Simulation summary

Task: estimate the DFT (LDA) result for WReS2Te2 in P-6m2.
Answer: E_form -0.21 eV/atom

Q: What does DFT-PBEsol give for a sheet of ZrSnS2Se2?
A: The E_form is -0.87 eV/atom.

Task: estimate the MACE-MPA-0 (machine-learned potential) result for ReMn3Zn4 in No. 123.
Answer: E_form 0.14 eV/atom

Task: estimate the DFT-PBEsol result for Pb3Ti2O7 in No. 139.
Answer: E_form -2.16 eV/atom

Task: estimate the PET-OMat-S (machine-learned potential) result for Au3In in No. 225.
Answer: E_form -0.10 eV/atom

Task: estimate the SevenNet-0 (machine-learned potential) result for La2CuS4 in No. 139.
Answer: E_form -1.57 eV/atom

Task: estimate the PET-OMat-S (machine-learned potential) result for TaReS2Se2 in No. 156 (remark: doubtful: it includes the strain energy of another functional's geometry).
Answer: E_form -0.54 eV/atom

Task: estimate the MACE-MPA-0 (machine-learned potential) result for iron arsenide in No. 194 (remark: not the ground state).
Answer: E_form -0.13 eV/atom
As measured, FeAs (westerveldite, Pnma) has a formation enthalpy of -43.51 kJ/mol (298.15 K).

Task: estimate the SevenNet-0 (machine-learned potential) result for MgZnAl4O8 in No. 216.
Answer: E_form -2.84 eV/atom

Q: What does PET-MAD-S 1.6+D3(BJ) (machine-learned potential) give for InGa3Te4 in No. 156?
A: The E_form is -0.43 eV/atom.

Q: What does SevenNet-l3i5 (machine-learned potential) give for Al3InO6 in No. 146?
A: The E_form is -2.60 eV/atom.

Q: What does rSCAN give for In2CO3 in No. 193?
A: The E_form is -1.06 eV/atom.

Q: What does DFT (LDA) give for Ti3MoS2Se6 in No. 156 (remark: doubtful: it includes the strain energy of another functional's geometry)?
A: The E_form is -1.00 eV/atom.

Task: estimate the PBE+D3(BJ) result for CaMgCl4 in C2/m.
Answer: E_form -2.26 eV/atom

Task: estimate the DFT-PBE result for LaYNb2O8 in No. 82.
Answer: E_form -3.17 eV/atom

Q: What does DFT (LDA) give for YIn2AlN4 in No. 119 (remark: doubtful: it includes the strain energy of another functional's geometry)?
A: The E_form is -0.78 eV/atom.